Simulation summary

- orthorhombic MgFeGeO4 [Pnma]: PBE+U unit cell dimension a 10.61 Å, unit-cell parameter b 6.194 Å, c-axis length 4.976 Å
- trigonal TiSiC2 [P3m1]: PBEsol C33 361.3 GPa, C44 45.40 GPa, Poisson's ratio (Voigt–Reuss–Hill average) 0.316, longitudinal sound velocity vl (polycrystalline) 9.127 km s⁻¹, isotropic aggregate VS 4.738 km s⁻¹, Debye characteristic temperature from elastic data 698.1 K
- ZrAsBr, two-dimensional crystal: LDA (remark: doubtful) ionization potential (IP) 5.32 eV
- ZrPtSi [F-43m], on the lattice of TiPtSi: GW (G0W0@PBE) calculated bandgap 1.99 eV
- LiCu2Al2 [P4/nmm]: PBE (remark: doubtful) density of electronic states g(E) within roughly 0.2 eV on either side of the Fermi level 0.404 states/eV per atom
- cubic Fe3Al [Fm-3m], at 5 gigapascals: PBEsol density of electronic states g(E) within roughly 0.2 eV on either side of the Fermi level 0.900 states/eV per atom, Fermi velocity averaged over the Fermi surface 2.327 10⁵ m/s, DOS spin polarization near EF -24.17 %, maximum local spin moment 2.294 Bohr magnetons; vs experiment: Fe3Al (Fm-3m) at ambient pressure: ordered moment 2.14 μB (for Fe, Fe I site)
- monoclinic La2YLuO6 [Pm], biaxially strained by -0.8% in the (100) plane: PBE calculated bandgap 4.02 eV
- WMoO6 [Pm], +2% biaxial strain in the (001) plane: rev-vdW-DF2 (remark: doubtful) hole effective mass (harmonic mean over directions) 1.890 m0